First-principles data

α-cristobalite SiO2(101) surface with a single-silanol density of 4.9 nm⁻², reaction O-H* + SbI3 → O-SbI2* + HI (first ligand exchange), A = 1.63 nm² per surface cell by transition-state theory on r2SCAN+rVV10 (remark: this method missed its lab check on barriers; a higher saddle may lie on the way; the products lie above the transition state) => log10(rate/s⁻¹) per free site from the gas at 1 Torr, 100 °C -1.9, log10(rate/s⁻¹) per free site from the gas at 1 Torr, 200 °C -1.7, log10(rate/s⁻¹) per free site from the gas at 1 Torr, 300 °C -1.5, log10(rate/s⁻¹) per free site from the gas at 1 Torr, 400 °C -1.3, log10 of the surface reaction rate constant in s⁻¹, starting from the adsorbed state, at 100 °C 1.4, log10 of the surface reaction rate constant in s⁻¹, starting from the adsorbed state, at 200 °C 3.6